RPBE on r2SCAN geometries predicts that Zn migration by the vacancy mechanism in RuTi in Pm-3m (on Ru's site, paired with a vacancy of Ru) (remark: the same calculation in r2SCAN missed its lab check; an upper bound) has an activation energy of diffusion at a fixed vacancy concentration of 3.81 eV.
PBEsol on r2SCAN geometries gives vacancy-mediated migration of lanthanum in tetragonal Nb4N3 in No. 139 (on the Nb sublattice, in a pair with one Nb vacancy) (remark: the same calculation in r2SCAN missed its lab check) an activation energy of diffusion at a fixed vacancy concentration of 3.18 eV.